gaseous AlH(NCO), name: hydrido(isocyanato)aluminium; binary-encounter-Bethe (BEB) theory on Hartree-Fock orbitals with an ωB97M-V threshold (remark: this method missed its lab check); peak total electron-impact ionization cross section 7.51 Å²
gaseous PHF2, name: difluorophosphine; binary-encounter-Bethe (BEB) theory on Hartree-Fock orbitals with an ωB97M-V threshold (remark: this method missed its lab check); peak total electron-impact ionization cross section 4.96 Å²
gaseous BiCl3, name: bismuth trichloride; binary-encounter-Bethe (BEB) theory on G0W0 levels//ωB97X-D3(BJ) (remark: this method missed its lab check); peak total electron-impact ionization cross section 14.9 Å²
gaseous AsH2(OEt), name: ethoxyarsine; binary-encounter-Bethe (BEB) theory on Hartree-Fock orbitals with an ωB97M-V threshold (remark: this method missed its lab check); peak total electron-impact ionization cross section 11.0 Å²
gaseous Sn(SH)4, name: tetrakis(sulfanyl)tin; binary-encounter-Bethe (BEB) theory on Hartree-Fock orbitals with an ωB97M-V threshold (remark: this method missed its lab check); peak total electron-impact ionization cross section 18.8 Å²
gaseous MgCp(iPr), name: (cyclopentadienyl)(isopropyl)magnesium; binary-encounter-Bethe (BEB) theory on Hartree-Fock orbitals with an ωB97M-V threshold (remark: this method missed its lab check); peak total electron-impact ionization cross section 22.1 Å²
gaseous SiEt, name: ethylsilicon; binary-encounter-Bethe (BEB) theory on G0W0 levels//ωB97X-D3(BJ) (remark: this method missed its lab check); peak total electron-impact ionization cross section 10.4 Å²
gaseous BMe2(AsH3), name: (arsine)dimethylboron; binary-encounter-Bethe (BEB) theory on G0W0 levels//ωB97X-D3(BJ) (remark: this method missed its lab check); peak total electron-impact ionization cross section 15.1 Å²
gaseous PbI4, name: lead tetraiodide; binary-encounter-Bethe (BEB) theory on G0W0 levels//ωB97X-D3(BJ) (remark: this method missed its lab check; too low, as an outer core shell is left out); peak total electron-impact ionization cross section 26.2 Å²
gaseous ZrF4(OH2), name: aquatetrafluorozirconium; binary-encounter-Bethe (BEB) theory on G0W0 levels//ωB97X-D3(BJ) (remark: not checked against measurements); peak total electron-impact ionization cross section 10.9 Å²; electron energy at the peak of the ionization cross section 110 eV
gaseous CF2Br2, name: dibromodifluoromethane; binary-encounter-Bethe (BEB) theory on G0W0 levels//ωB97X-D3(BJ) (remark: this method missed its lab check); peak total electron-impact ionization cross section 11.5 Å²
gaseous BMe2(NH3), name: amminedimethylboron; binary-encounter-Bethe (BEB) theory on G0W0 levels//ωB97X-D3(BJ) (remark: this method missed its lab check); peak total electron-impact ionization cross section 13.4 Å²